Calculated properties

## NbMo (space group P4/nmm), (100) surface, 9.0 Å film
vdW-DF3-opt2 results
remark: doubtful: it includes the strain energy of another functional's geometry
surface energy: 2.82 J/m²

## In6MgSn2(0001) (space group P-3m1, trigonal), 9.9 Å thick
PBEsol results
remark: doubtful
surface energy: 0.53 J/m²

## CoFe2Ni2Pt(110) (space group P4mm, tetragonal), 5.5 Å thick
r2SCAN results
remark: doubtful: it includes the strain energy of another functional's geometry
surface energy: 2.26 J/m²

## HfMoO4(110) (space group I41/amd, tetragonal), 5.3 Å thick
N12 results
remark: doubtful: it includes the strain energy of another functional's geometry
surface energy: 1.71 J/m²

## PdSrTe(110) (space group I41md, tetragonal), 14.1 Å thick
r2SCAN results
surface energy: 0.55 J/m²

## Y4ZnC2Bi (space group P-6m2), (11-20) surface, 7.2 Å film
HSE06 results
remark: doubtful: it includes the strain energy of another functional's geometry
surface energy: 0.85 J/m²

## N3WY(010) (space group Pmc21, orthorhombic), 17.7 Å thick
HSE06 results
surface energy: 1.01 J/m²

## AlIn2N3(11-20) (space group P-3m1, trigonal), 6.3 Å thick
r2SCAN+D4 results
surface energy: 1.93 J/m²

## Cd4HgTe5(010) (space group Cm, monoclinic), 6.9 Å thick
HSE06 results
surface energy: 0.23 J/m²

## InSe3Sn(001) (space group P-1, triclinic), 7.2 Å thick
PBEsol results
surface energy: 0.25 J/m²

## Mg2Te5Zn3(100) (space group I-4m2, tetragonal), 4.4 Å thick
HSE06 results
surface energy: 0.24 J/m²

## Ba2N3P(001) (space group P-1, triclinic), 18.8 Å thick
r2SCAN+D3(BJ)-ATM+SOC results
remark: doubtful: it includes the strain energy of another functional's geometry
surface energy: 0.99 J/m²

## Cs2F6KNi(110) (space group Fm-3m, cubic), 9.4 Å thick
CHGNet 0.3.0 (machine-learned potential) results
surface energy: 0.33 J/m²

## HfSiTi(101) (space group P4/nmm, tetragonal), 9.9 Å thick
PBEsol results
surface energy: 2.78 J/m²

## CoW2(101) (space group I4/mcm, tetragonal), 5.5 Å thick
SevenNet-l3i5 (machine-learned potential) results
surface energy: 4.21 J/m²

## AsHRb2Zn(100) (space group P21/m, monoclinic), 13.4 Å thick
PET-OMat-S (machine-learned potential) results
surface energy: 0.09 J/m²

## In3Al2N3P2 (space group Cm), (010) surface, 5.4 Å film
PET-MAD-S 1.6 (machine-learned potential) results
surface energy: 1.05 J/m²

## Rh8W(100) (space group I4/mmm, tetragonal), 8.1 Å thick
LDA results
remark: doubtful: it includes the strain energy of another functional's geometry
surface energy: 3.08 J/m²

## Mo4Nb5Ru(110) (space group P4/mmm, tetragonal), 9.0 Å thick
r2SCAN results
surface energy: 2.69 J/m²

## AgAu2Zn(110) (space group P4/mmm, tetragonal), 10.4 Å thick
PBEsol results
surface energy: 1.05 J/m²

## B3W4(110) (space group C2/m, monoclinic), 11.8 Å thick
PBEsol results
surface energy: 3.93 J/m²

## AlBaPdSi2(100) (space group I-4m2, tetragonal), 8.6 Å thick
HSE06 results
remark: doubtful: it includes the strain energy of another functional's geometry
surface energy: 0.92 J/m²

## wolframite-type FeMoO4(001), 4.9 Å thick
PET-OMat-S (machine-learned potential) results
remark: doubtful
surface energy: 0.48 J/m²

## MgSe4SiTl2(100) (space group I-42m, tetragonal), 7.9 Å thick
HSE06 results
surface energy: 0.13 J/m²

## N3Ti2Zr2(110) (space group C2/m, monoclinic), 9.0 Å thick
HSE12 results
remark: doubtful: it includes the strain energy of another functional's geometry
surface energy: 2.55 J/m²

## BiCdSb(11-20) (space group P3m1, trigonal), 12.8 Å thick
MS-PBEl results
remark: doubtful: it includes the strain energy of another functional's geometry
surface energy: 0.37 J/m²

## NiScSn(110) (space group F-43m, cubic), 8.6 Å thick
PBEsol results
surface energy: 1.42 J/m²

## CsCl-type AuTm(110), 7.5 Å thick
PBEsol results
surface energy: 0.95 J/m²

## Au4Nb(101) (space group I4/m, tetragonal), 10.5 Å thick
r2SCAN results
surface energy: 1.36 J/m²

## GaAl4N5 (space group I-4), (100) surface, 10.4 Å film
PBEsol+D3(BJ) results
remark: doubtful: it includes the strain energy of another functional's geometry
surface energy: 4.73 J/m²

## Ag4BaSb2(100) (space group P42/mnm, tetragonal), 4.2 Å thick
r2SCAN results
surface energy: 0.66 J/m²

## Lu2Pt(010) (space group Pnma, orthorhombic), 4.6 Å thick
HSEsol results
remark: doubtful: it includes the strain energy of another functional's geometry
surface energy: 0.91 J/m²